First-principles data

Calculations on NbAs (I41md) (+2% biaxial strain in the (110) plane, other dimensions held) with vdW-DF3-opt2 yield a frequency of the lowest Γ-point optical mode (negative values denote imaginary frequencies) of 139.3 cm-1. With PET-OMAD-S (machine-learned potential), we obtain for CaCdBi (I4/mmm, no. 139) a frequency of the lowest Γ-point optical mode (negative values denote imaginary frequencies) of 34.18 cm-1. With PET-OMat-S (machine-learned potential), we obtain for MnCo2Ge (Fm-3m, no. 225) (2.5 GPa) a frequency of the lowest Γ-point optical mode (negative values denote imaginary frequencies) of 219.2 cm-1. With GGA-PBEsol, we obtain for ScFeO3 (Amm2, no. 38) (remark: not the ground state) a frequency of the lowest Γ-point optical mode (negative values denote imaginary frequencies) of 172.8 cm-1. With r²SCAN, we obtain for PbWF6 (Fm-3m, no. 225) (cell parameters taken from CaWF6) a frequency of the lowest Γ-point optical mode (negative values denote imaginary frequencies) of -136.3 cm-1. With GGA-PBEsol, we obtain for Zn6SSe5 (P3m1) a frequency of the lowest Γ-point optical mode (negative values denote imaginary frequencies) of 32.64 cm-1, a mean high-frequency relative permittivity of 7.047, a directionally averaged lattice thermal conductivity κL at room temperature of 13.50 W/mK, a κph(300 K) perpendicular to the c axis of 14.40 W/mK, a Tr(κL)/3 at room temperature with zero isotopic mass variance of 14.03 W/mK and a mean long-wavelength refractive index of 2.655. With r²SCAN, we obtain for GaAl7N8 (Cmmm) (+2% biaxial strain in the (001) plane) a frequency of the lowest Γ-point optical mode (negative values denote imaginary frequencies) of 170.8 cm-1, a directionally averaged lattice thermal conductivity κL at room temperature of 22.63 W/mK and a Tr(κL)/3 at room temperature with zero isotopic mass variance of 22.71 W/mK. With HSE, we obtain for SrZn2GaSi (I4mm, no. 107) (ε = +2.4% along [100], all other strain components zero) a frequency of the lowest Γ-point optical mode (negative values denote imaginary frequencies) of 80.43 cm-1. Calculations on InAlTe3 (P21/m) (+2.4% shear strain between [010] and [001]) with HSE06+D3 yield a frequency of the lowest Γ-point optical mode (negative values denote imaginary frequencies) of 13.70 cm-1. Calculations on Mg2Zn3Al (R-3m, no. 166) (-0.8% isotropic strain within the (0001) plane) with r²SCAN yield a frequency of the lowest Γ-point optical mode (negative values denote imaginary frequencies) of 78.71 cm-1. With r²SCAN, we obtain for LiZrCu4 (F-43m) (+4.5% shear strain between [110] and [001]) a frequency of the lowest Γ-point optical mode (negative values denote imaginary frequencies) of 112.6 cm-1. With HSE, we obtain for BaIrRhO6 (P312, no. 149) (+0.5% [0001] uniaxial strain) a frequency of the lowest Γ-point optical mode (negative values denote imaginary frequencies) of 78.63 cm-1. With r²SCAN, we obtain for Ca2Sc2O5 (C2/m, no. 12) a frequency of the lowest Γ-point optical mode (negative values denote imaginary frequencies) of 156.8 cm-1, a mean high-frequency relative permittivity of 3.910 and a mean long-wavelength refractive index of 1.977. With GGA-PBEsol, we obtain for InAl2NSb2 (Imm2, no. 44) a frequency of the lowest Γ-point optical mode (negative values denote imaginary frequencies) of 59.42 cm-1. With MACE-MPA-0 (machine-learned potential), we obtain for FeTe (iron telluride) (P63/mmc, no. 194) a frequency of the lowest Γ-point optical mode (negative values denote imaginary frequencies) of 67.53 cm-1. With HSE, we obtain for stannite-type CuMn2InSe4 (I-42m, no. 121) ((001)-plane biaxial strain: -2.25%, cell clamped out of plane) a frequency of the lowest Γ-point optical mode (negative values denote imaginary frequencies) of 53.22 cm-1. Calculations on Ba3Mg3AsP2H3 (R3, no. 146) with MACE-MPA-0 (machine-learned potential) yield a frequency of the lowest Γ-point optical mode (negative values denote imaginary frequencies) of 63.37 cm-1. With r²SCAN, we obtain for Al6N5P (P31m, no. 157) (-2.4% isotropic strain within the (0001) plane) a frequency of the lowest Γ-point optical mode (negative values denote imaginary frequencies) of 205.9 cm-1, a directionally averaged lattice thermal conductivity κL at room temperature of 97.68 W/mK, a κph(300 K) perpendicular to the c axis of 95.93 W/mK, a lattice thermal conductivity parallel to c (300 K) of 101.2 W/mK and a Tr(κL)/3 at room temperature with zero isotopic mass variance of 97.73 W/mK. With SevenNet-0 (machine-learned potential), we obtain for InSn (P4/mmm) (+1% uniaxial strain along [100]) a frequency of the lowest Γ-point optical mode (negative values denote imaginary frequencies) of 20.00 cm-1. With GGA-PBEsol, we obtain for RhPt3Zn4 (P4/mmm) (+4.5% shear strain between [100] and [001]) a frequency of the lowest Γ-point optical mode (negative values denote imaginary frequencies) of 67.70 cm-1. Calculations on VCr2SiC4 (P3m1, no. 156) with GGA-PBEsol yield a frequency of the lowest Γ-point optical mode (negative values denote imaginary frequencies) of 115.3 cm-1. Calculations on Co4NiPtGa6 (I4/mmm) (at 5 GPa) with GGA-PBEsol yield a frequency of the lowest Γ-point optical mode (negative values denote imaginary frequencies) of 64.58 cm-1. Calculations on Ba3Ti2S6 (I4/mmm, no. 139) with MACE-MPA-0 (machine-learned potential) yield a frequency of the lowest Γ-point optical mode (negative values denote imaginary frequencies) of 43.07 cm-1. With GGA-PBEsol, we obtain for BaCoNiSb2 (I-4m2, no. 119) a frequency of the lowest Γ-point optical mode (negative values denote imaginary frequencies) of -42.85 cm-1.